Relaxed structures from a DFT study of a Si vacancy near the interface of SiO2 on Si(111)

They can include metastable forms and reference structures, such as a clean host or a free molecule. Learned potentials proposed many of the starting structures, and made any amorphous part.

A periodic cell (H12O170Si363, charge +1, net moment 1 μB), relaxed in HSE06:
545
Lattice="11.5491 13.3358 0 -11.5491 13.3358 0 -0.2515 0.7446 30.4363" pbc="T T T"
Si -2.003 16.976 0.549
Si -1.999 3.642 0.561
Si -0.107 0.298 0.701
Si 3.752 6.954 0.741
Si -1.962 10.276 0.705
Si -5.949 10.353 0.693
Si 5.595 10.357 0.693
Si -3.935 13.557 0.67
Si -0.102 13.631 0.711
Si 7.61 13.559 0.66
Si 0.03 20.259 0.732
Si 3.758 20.282 0.735
Si -1.967 23.613 0.673
Si 1.85 23.632 0.733
Si 1.955 3.477 0.758
Si 0.025 6.953 0.788
Si 1.836 10.301 0.773
Si -7.772 13.749 0.801
Si 3.775 13.746 0.817
Si 1.961 16.809 0.753
Si -5.874 16.955 0.844
Si 5.679 16.954 0.837
Si -3.934 20.212 0.849
Si -3.931 6.876 0.861
Si -0.087 2.523 1.448
Si -3.962 9.19 1.365
Si 7.584 9.191 1.35
Si -9.698 12.539 1.449
Si -3.892 15.819 1.401
Si 7.654 15.82 1.404
Si -0.088 15.862 1.435
Si 1.895 5.747 1.499
Si -1.936 5.828 1.494
Si -7.797 9.168 1.52
Si 3.749 9.173 1.534
Si -5.876 12.542 1.511
Si -1.998 12.49 1.5
Si 1.844 12.54 1.486
Si 5.674 12.543 1.516
Si 9.543 12.489 1.477
Si 1.898 19.076 1.484
Si -1.938 19.16 1.473
Si -0.059 22.494 1.492
Si -0.063 9.195 1.595
Si -5.887 19.176 1.585
Si 5.665 19.172 1.587
Si -7.728 15.86 1.77
Si 3.824 15.861 1.771
Si -0.078 2.512 3.824
Si -1.956 5.83 3.849
Si -3.933 9.176 3.764
Si 7.612 9.179 3.751
Si -9.703 12.513 3.819
Si 9.546 12.496 3.831
Si -3.922 15.841 3.789
Si 7.651 15.83 3.791
Si -0.065 15.865 3.808
Si 1.878 19.133 3.844
Si -1.963 19.162 3.827
Si -0.074 22.495 3.84
Si 1.865 5.807 3.862
Si -7.774 9.166 3.864
Si 3.769 9.174 3.877
Si -5.862 12.509 3.863
Si -1.998 12.488 3.862
Si 1.838 12.522 3.861
Si 5.688 12.514 3.868
Si -5.873 19.183 3.913
Si 5.691 19.178 3.914
Si -0.077 9.234 3.964
Si -7.764 15.847 4.056
Si 3.799 15.851 4.058
Si -3.901 4.72 4.604
Si -5.836 8.076 4.637
Si -2.012 8.072 4.622
Si 1.846 8.051 4.642
Si 5.712 8.081 4.636
Si -7.79 11.395 4.636
Si -3.933 11.379 4.614
Si 7.62 11.38 4.606
Si -1.975 14.722 4.578
Si 9.557 14.719 4.615
Si -3.907 18.061 4.59
Si -0.058 18.06 4.637
Si -2.017 21.397 4.589
Si 1.85 21.37 4.611
Si -0.074 24.724 4.61
Si -0.057 4.713 4.655
Si 3.776 4.746 4.735
Si 3.761 11.402 4.652
Si -9.725 14.713 4.666
Si -5.807 14.714 4.671
Si 1.823 14.726 4.664
Si 5.747 14.72 4.677
Si 3.783 18.081 4.726
Si -0.073 11.5 4.81
Si -2.179 14.83 6.895
Si -3.927 18.057 6.941
Si -3.902 4.725 6.962
Si -0.063 4.714 7
Si -5.835 8.061 6.99
Si -1.996 8.063 6.984
Si 1.834 8.066 6.987
Si 5.708 8.063 6.989
Si -3.923 11.346 6.971
Si -7.782 11.382 6.994
Si 3.765 11.389 7.008
Si 7.626 11.371 6.966
Si -9.71 14.708 7.018
Si -5.815 14.723 7.007
Si 1.838 14.738 7.001
Si 5.726 14.715 7.015
Si 9.554 14.716 6.973
Si -0.045 18.066 6.979
Si 3.793 18.069 7.044
Si -2.006 21.389 6.959
Si 1.857 21.375 6.962
Si -0.079 24.716 6.966
Si 3.77 4.739 7.056
Si -0.097 11.581 7.259
Si -0.089 0.25 7.792
Si -1.995 3.602 7.758
Si 1.85 3.597 7.796
Si -3.92 6.945 7.784
Si -0.073 6.942 7.772
Si 3.775 6.972 7.79
Si -5.855 10.273 7.783
Si -1.994 10.287 7.816
Si 1.827 10.3 7.8
Si 5.704 10.279 7.781
Si -3.903 13.543 7.801
Si -7.762 13.599 7.793
Si 3.763 13.61 7.785
Si 7.642 13.582 7.775
Si -5.826 16.947 7.77
Si 1.858 16.943 7.778
Si 5.731 16.944 7.765
Si -1.974 16.977 7.765
Si -3.918 20.275 7.772
Si -0.072 20.288 7.755
Si 3.784 20.292 7.779
Si -1.998 23.605 7.766
Si 1.835 23.593 7.752
Si -0.11 13.379 9.844
Si -1.999 3.59 10.105
Si 1.849 3.583 10.139
Si -3.936 6.908 10.145
Si -0.065 6.917 10.128
Si 3.786 6.912 10.129
Si -5.855 10.25 10.137
Si 1.854 10.193 10.134
Si 5.71 10.255 10.134
Si -3.92 13.557 10.142
Si 3.775 13.585 10.142
Si 7.63 13.569 10.121
Si 11.448 13.573 10.146
Si -5.818 16.919 10.11
Si -1.993 16.905 10.1
Si 1.844 16.896 10.111
Si 5.729 16.917 10.105
Si -3.921 20.249 10.134
Si 3.774 20.247 10.12
Si -0.062 20.259 10.112
Si -1.994 23.592 10.13
Si 1.826 23.568 10.104
Si -2.026 10.211 10.162
Si -7.774 13.591 10.155
Si -0.085 15.673 10.706
Si 1.832 12.424 10.821
Si -0.09 2.472 10.889
Si -1.989 5.812 10.893
Si 1.864 5.803 10.918
Si -3.943 9.124 10.938
Si 3.791 9.123 10.897
Si -9.715 12.447 10.883
Si -2.01 12.432 10.915
Si -5.851 12.464 10.937
Si 5.708 12.47 10.93
Si -7.749 15.839 10.89
Si -3.905 15.784 10.881
Si 3.799 15.831 10.877
Si 7.646 15.789 10.887
Si -5.85 19.125 10.913
Si -1.977 19.142 10.878
Si 1.853 19.124 10.9
Si 5.684 19.121 10.913
Si -3.908 22.481 10.916
Si -0.09 22.465 10.944
Si 3.755 22.472 10.879
Si -0.09 9.118 10.956
Si 9.526 12.465 10.961
Si -0.088 15.736 13.102
Si -0.087 2.47 13.228
Si -1.973 5.814 13.238
Si 3.763 9.129 13.226
Si -9.724 12.428 13.226
Si 1.805 12.429 13.183
Si -3.89 15.777 13.226
Si 7.658 15.781 13.232
Si -7.734 15.863 13.235
Si 3.814 15.859 13.222
Si -1.97 19.145 13.22
Si 3.752 22.468 13.215
Si 1.873 5.798 13.276
Si -3.923 9.14 13.29
Si -0.105 9.106 13.328
Si -5.851 12.469 13.298
Si -2.039 12.464 13.303
Si 5.699 12.471 13.292
Si 9.497 12.471 13.333
Si -5.864 19.113 13.27
Si 1.868 19.125 13.256
Si 5.68 19.11 13.27
Si -3.91 22.483 13.276
Si -0.105 22.451 13.32
Si -9.665 14.691 13.833
Si 1.88 14.682 13.798
Si -5.867 8.021 13.949
Si 5.699 8.024 13.949
Si -3.888 18.011 13.926
Si -0.061 17.973 13.945
Si 7.658 18.013 13.934
Si -0.058 4.686 14.023
Si -7.789 11.338 14.018
Si 3.753 11.344 13.992
Si -5.835 14.722 14.018
Si 5.714 14.723 14.017
Si 1.858 21.345 14.042
Si -2.044 7.993 14.141
Si 1.864 8.014 14.054
Si -0.123 11.35 14.051
Si -1.971 14.695 14.076
Si 9.57 14.706 14.114
Si -2.037 21.326 14.129
Si -0.125 24.691 14.064
Si -3.961 11.337 14.166
Si 7.583 11.337 14.18
Si -7.782 18.048 14.182
Si 3.761 18.043 14.173
Si -9.625 14.666 16.114
Si 1.916 14.662 16.082
Si -3.866 17.976 16.238
Si 7.684 17.976 16.247
Si -5.866 8.021 16.26
Si 5.69 8.022 16.261
Si 3.721 11.329 16.341
Si -0.029 18.001 16.307
Si -0.027 4.695 16.367
Si 1.872 8.017 16.405
Si -7.821 11.325 16.361
Si -0.184 11.346 16.408
Si -5.839 14.731 16.36
Si 5.708 14.732 16.36
Si 1.872 21.35 16.393
Si -0.185 24.683 16.42
Si -2.079 7.93 16.535
Si -1.942 14.723 16.472
Si 9.6 14.727 16.504
Si -2.076 21.261 16.525
Si -4.01 11.317 16.588
Si 7.537 11.316 16.598
Si -7.784 18.056 16.625
Si 3.761 18.054 16.616
Si -7.756 13.566 17.017
Si 0.069 13.605 17.04
Si 3.785 13.568 16.995
Si 1.812 3.436 17.143
Si 1.756 10.258 17.079
Si -11.481 13.608 17.056
Si -3.936 13.627 17.147
Si 1.808 16.763 17.118
Si -0.041 20.218 17.131
Si 1.756 23.591 17.081
Si -1.939 3.662 17.234
Si -4.107 6.772 17.155
Si -0.044 6.907 17.172
Si 7.606 13.627 17.165
Si -5.757 16.963 17.151
Si -1.937 16.992 17.208
Si 5.789 16.964 17.151
Si -4.103 20.106 17.154
Si 3.85 7.039 17.304
Si -6 10.138 17.261
Si 5.544 10.142 17.256
Si -2.069 10.155 17.298
Si 3.845 20.372 17.302
Si -2.069 23.485 17.303
H -7.81 13.603 18.496
H 3.705 13.606 18.473
O -10.994 13.781 18.63
O 0.554 13.779 18.614
O 1.523 2.982 18.718
O -4.648 6.452 18.702
O 1.636 10.296 18.709
O 1.514 16.312 18.693
O -4.643 19.782 18.701
O 1.648 23.628 18.711
O 7.425 13.849 18.787
O -4.101 13.855 18.77
O -5.424 17.201 18.756
O -1.817 17.229 18.843
O 6.119 17.205 18.757
O -1.823 3.897 18.869
O 4.137 7.435 18.903
O -6.309 9.835 18.873
O 5.224 9.846 18.866
O -2.014 9.971 18.945
O 4.134 20.768 18.901
O -2.017 23.291 18.95
Si 0.163 6.809 19.504
Si -10.347 14.956 19.538
Si 1.201 14.954 19.523
Si 0.17 20.123 19.468
Si -4.993 18.491 19.648
Si 6.551 18.496 19.647
Si -7.011 8.717 19.846
Si 4.531 8.726 19.843
H 1.209 5.834 19.888
H 1.208 19.143 19.86
O -1.297 6.255 20.039
O -1.295 19.589 20.005
O 0.594 8.277 20.096
Si 1.604 9.555 20.135
O -3.588 11.68 20.101
O 7.967 11.674 20.1
Si -3.517 13.286 20.147
O 0.609 21.59 20.059
Si 1.61 22.873 20.129
Si -2.033 4.807 20.205
Si 8.025 13.28 20.158
O 2.549 14.434 20.243
Si -2.025 18.138 20.181
O -2 13.776 20.332
O 9.54 13.782 20.338
O -9 14.43 20.256
O -3.625 4.893 20.449
Si -2.657 10.389 20.369
O -3.615 18.218 20.442
Si -2.657 23.715 20.372
O 3.131 9.187 20.504
O 3.138 22.514 20.506
O 0.13 1.89 20.708
O 0.134 15.221 20.698
O -6.233 18.691 20.681
O 5.309 18.699 20.678
O -3.568 9.241 21.035
O -3.572 22.572 21.041
O -6.018 8.493 21.128
O 5.524 8.501 21.124
O 1.105 10.643 21.205
O 1.098 23.946 21.208
O -1.504 10.72 21.427
O -4.345 13.843 21.379
O 7.198 13.821 21.398
Si -0.905 14.218 21.424
Si 10.644 14.214 21.425
O -1.506 24.046 21.433
O -1.427 4.14 21.524
O -6.781 14.731 21.545
O 4.764 14.728 21.541
O -1.402 17.481 21.497
Si -8.377 14.803 21.69
Si 3.167 14.802 21.682
O -0.154 12.892 21.942
O -0.146 26.218 21.921
Si -4.832 9.15 22.042
Si 6.708 9.155 22.043
Si -0.123 11.281 22.014
Si -0.121 24.608 22.01
O -8.832 16.299 22.121
O 2.713 16.298 22.115
Si -6.36 18.834 22.29
Si 5.19 18.837 22.287
Si -5.512 14.22 22.386
Si 6.026 14.215 22.391
O 1.401 6.864 22.605
O -5.229 10.608 22.62
O 6.314 10.616 22.614
O -1.532 15.109 22.627
O 10.024 15.094 22.64
O 1.403 20.186 22.585
O -4.908 6.074 22.68
O -4.911 19.413 22.68
O 3.945 6.435 22.77
O -8.899 13.78 22.838
O 2.639 13.779 22.829
Si -1.118 16.672 22.85
O 3.949 19.775 22.768
Si -1.12 3.323 22.866
H 0.628 7.281 22.985
H 0.617 20.584 22.959
O -6.435 17.434 23.095
O 5.114 17.435 23.086
O 0.422 3.415 23.233
O 0.42 16.75 23.235
O -5.946 12.969 23.275
O 5.579 12.969 23.283
O -4.419 8.384 23.427
O -4.952 15.339 23.39
O 6.587 15.335 23.392
O -4.44 21.726 23.432
Si 1.985 3.388 23.508
O 0.014 10.816 23.541
Si 1.985 16.722 23.504
O 0.017 24.167 23.543
Si 2.553 6.35 23.62
Si 2.554 19.683 23.608
Si -5.496 11.564 23.888
Si 6.041 11.564 23.886
Si -4.503 6.879 24.003
Si -4.518 20.22 24.006
O -1.857 3.981 24.128
O 2.426 4.812 24.057
O -1.864 17.347 24.096
O 2.429 18.147 24.051
Si -5.555 16.604 24.161
Si 5.989 16.607 24.157
Si -9.273 14.047 24.398
Si 2.272 14.043 24.392
O -3.106 6.309 24.617
O -9.194 15.636 24.644
O 2.355 15.632 24.637
O -3.12 19.656 24.626
O -10.79 13.605 24.671
O 0.756 13.604 24.675
O 4.82 11.049 24.802
O -6.722 11.061 24.803
O -4.322 17.391 24.814
O 7.224 17.389 24.81
O -4.212 11.758 24.872
O 7.326 11.763 24.866
H -1.689 13.119 24.895
H 9.865 13.114 24.892
O 2.305 24.22 24.948
O 2.371 7.133 25.038
Si 0.718 10.574 24.96
O 2.297 10.876 24.951
O 2.372 20.475 25.018
Si 0.726 23.92 24.959
Si -2.898 4.746 25.062
Si -2.898 18.092 25.054
O -5.739 19.965 25.06
O 5.831 19.967 25.065
O 0.587 9.014 25.308
O 3.31 13.246 25.336
O -8.236 13.253 25.346
O 0.592 22.36 25.301
O -6.511 16.182 25.39
O 5.026 16.195 25.384
Si -7.999 11.671 25.58
Si 3.545 11.664 25.577
Si -0.431 13.067 25.636
Si -0.427 26.406 25.634
O 0.003 11.546 26.032
O 0.013 24.889 26.037
Si 1.48 7.941 26.115
Si 1.476 21.272 26.097
Si -4.018 11.993 26.465
Si 7.536 11.993 26.457
O -2.45 4.65 26.614
O -2.432 17.98 26.601
Si -5.805 19.617 26.644
Si 5.76 19.617 26.647
O 7.524 13.558 26.849
O -2.614 11.338 26.939
O 8.936 11.313 26.906
O -4.058 13.557 26.855
Si -6.453 16.602 26.948
Si 5.098 16.602 26.944
O 0.367 7.158 27.021
O -0.564 13.958 26.965
O 10.987 13.97 26.957
O -5.748 18.058 27.041
O 5.807 18.056 27.045
O 0.346 20.476 26.968
O -4.478 7.029 27.181
O 2.492 8.608 27.191
O -7.787 11.458 27.174
O 3.761 11.458 27.172
O -4.495 20.369 27.168
O 2.478 21.92 27.192
O 4.383 6.82 27.288
O -5.188 11.261 27.271
O 6.363 11.282 27.278
O 4.393 20.155 27.278
O -7.908 16.677 27.617
O 3.648 16.666 27.626
O 5.927 15.479 27.741
O -0.608 3.158 27.808
O -0.917 9.405 27.79
O -5.629 15.489 27.765
O -3.06 15.754 27.803
O 8.493 15.758 27.828
O -0.609 16.481 27.817
O -0.918 22.721 27.796
Si -2.119 3.718 27.897
O -9.972 15.131 27.946
O 1.579 15.122 27.941
Si -2.118 17.046 27.885
Si 3.775 8.102 28.032
O -6.665 9.247 28.048
O 4.899 9.251 28.045
Si -6.538 10.85 28.007
Si 5.013 10.856 28.007
Si -4.246 14.702 27.975
Si 7.31 14.699 27.97
Si 3.769 21.426 28.027
Si -0.02 1.669 28.051
O -2.054 7.077 28.141
Si -0.627 7.832 28.115
Si -2.234 10.296 28.11
Si -0.016 14.993 28.057
O -2.072 20.399 28.109
Si -0.637 21.137 28.079
Si -2.237 23.62 28.091
Si -3.558 7.645 28.315
O -3.469 9.255 28.264
Si -3.569 20.976 28.301
O -3.474 22.585 28.255
Si -8.854 15.995 28.718
Si 2.697 15.982 28.72
O -2.311 4.442 29.34
O -2.322 17.768 29.329
O -0.451 1.094 29.497
O 3.387 7.707 29.538
O -2.056 11.094 29.501
O -6.48 11.373 29.526
O 5.054 11.374 29.528
O -4.209 14.092 29.47
O 7.317 14.084 29.462
O -0.438 14.416 29.507
O 0.016 20.974 29.54
O 3.389 21.022 29.533
O -2.074 24.444 29.468
O 1.996 3.838 29.605
O 0.005 7.728 29.593
O -8.034 14.939 29.645
O 1.995 17.163 29.602
O -4.258 7.248 29.698
H 1.562 11.002 29.719
O 3.5 14.921 29.656
O -4.264 20.577 29.687
H 1.614 24.34 29.678
H -6.274 17.706 29.8
H 5.262 17.712 29.795
